Simulation summary

substitutional fluorine impurity (F_O) in amorphous InGaZnO4 prepared by melt quenching at 3 K/ps, on a threefold-coordinated O site with In neighbors at 2.06, 2.09 and 2.10 Å in the pristine host
functional: r²SCAN
remark: a learned potential made the glass; not checked against measurements; one site in one model
reaction energy for filling the oxygen vacancy with ½F2 (charge state 0 → +1, Fermi level at the CBM, negative if favorable): -4.71 eV
reaction energy for filling the oxygen vacancy with ½F2 (charge state +2 → +1, Fermi level at the CBM, negative if favorable): -5.03 eV